Computed values

| formula | symmetry | system | method | remark | result |
|---|---|---|---|---|---|
| gas-phase reaction ZnMe(OEt) → ZnMe + OEt | - | - | r2SCAN-D4//PBE0-D3(BJ) | not checked against measurements | bond-breaking enthalpy at 298 K 344.4 kJ mol⁻¹ |
| amorphous In-Ga-Zn-O (In:Ga:Zn = 5:1:6) | - | H atom (neighbours Zn at 1.63 Å (which has 3 O), Zn at 1.65 Å (3 O), In at 2.40 Å (3 O); nearest O at 2.45 and 2.72 Å) at an O vacancy holding one H (charge -1; as H on metal; the missing O was bonded to 2 In and 2 Zn; nearest metals Zn at 2.0 Å, Zn at 2.1 Å, In at 2.1 Å, In at 2.3 Å and In at 3.7 Å) | r²SCAN | such values missed their lab check, which had only other elements; a learned potential made the glass; metals trap two of the electrons, and in HSE06 such forms are almost never as stable as charge +1; includes a lasting rearrangement of the glass | C_Q(²H) -0.053 MHz; EFG tensor asymmetry 0.78 |
| LaIn3 | Pm-3m, No. 221 | r2SCAN structure | PBEsol + Boltzmann transport with a constant mean free path | the same calculation in r2SCAN missed its lab check; the mean Hall coefficient's sign depends on the scattering that is assumed | low-field Hall coefficient R0 at T = 295 K 0.841 ×10⁻¹⁰ m³/C |
| low quartz (silicon(IV) oxide) | - | substitutional boron impurity at the silicon site complexed with a hydrogen interstitial, in its lowest form at each charge | HSE | the supercell may bias an open shell's anisotropy; a charge isn't stable at this strain; not checked against measurements | ε(+1/0) − E_VBM at +2% biaxial (001) strain -0.011 eV |
| the reaction CH2NH* → CH2* + NH* on Si-terminated CoSi2(111) | - | - | r2SCAN+rVV10//rev-vdW-DF2 | the same calculation in rev-vdW-DF2 missed its lab check; the barrier may be too low, as DFT didn't follow the whole path | reaction barrier measured from the adsorbed reactant 1.08 eV; apparent activation energy relative to the gas-phase reactant -0.82 eV |
| 4H-carborundum | - | cobalt interstitial, net spin 2 μB at charge +1 and 1 μB at charge 0, in a metastable form at charge 0 | HISS | one charge is never the lowest (negative U) | configuration-coordinate difference ΔQ between the q = +1 and q = 0 equilibrium geometries 5.81 amu^½ Å; maximum atomic displacement between charge states +1 and 0 0.72 Å |
| amorphous InGaZnO4 of low density (4.75 g/cm³) | - | O atom (neighbours In at 2.06 Å (which has 4 O), In at 2.16 Å (5 O), Zn at 2.16 Å (4 O), In at 2.34 Å (6 O); 2.42 Å from the defect) at an O vacancy (charge +2; the missing O was bonded to 2 In and 2 Zn; nearest metals Zn at 1.9 Å, Zn at 2.3 Å, In at 2.3 Å, In at 3.0 Å and Zn at 3.3 Å) | r2SCAN ΔSCF | not checked against measurements; a learned potential made the glass; the structure isn't a minimum in HSE06; includes a lasting rearrangement of the glass; without the cell's charged background, about 0.2 eV higher per unit of positive charge | O 1s core-level shift (CLS) from the mean O binding energy in the pristine film -0.04 eV |
| β-Si3N4(0001) with 6.0 F and 6.0 NH per nm² | - | surface N atom (bonded to 2 Si, and to F of the adsorbate; 2.8 Å below the adsorbate-free surface's top heavy atom) beside reacted F2 (split into F (on N) and F (on Si)), coverage 0.67 per nm² | HSE06 ΔSCF on r2SCAN+rVV10 geometries | its lab check passed, but had no case like this; other products may be lower; less sure, as electrons probably drifted into a level that the hole pulls down | EB(N 1s) (adsorbate-free surface E_vac = 0, calibrated to one experimental line) 405.17 eV; N 1s binding energy shift relative to the substrate peak 2.37 eV |